First-principles data

Calculations on monoclinic (P21/c) HfO2 with K on 6.25% of the cation sites and compensating vacancies on 4.69% of the O sites (stress-free, one quasi-random Hf30K2O61 cell) with r²SCAN+rVV10 yield an average dynamical charge of K, Born (transverse) of 1.26 e, an average dynamical charge of Hf, Born (transverse) of 5.04 e and an average dynamical charge of O, Born (transverse) of -2.52 e.